crystal & symmetry & functional & result \\
\hline
InBP$_{2}$ & R3m & PBEsol & lattice constant a 3.628 Å; lattice constant c 18.80 Å; density 4.360 g/cm³; mean distance to the nearest neighbour 2.118 Å; shortest distance between two atoms 1.933 Å \\
Zr$_{3}$GeO$_{8}$ & P2/m & PBEsol & formation energy -3.02 eV per atom \\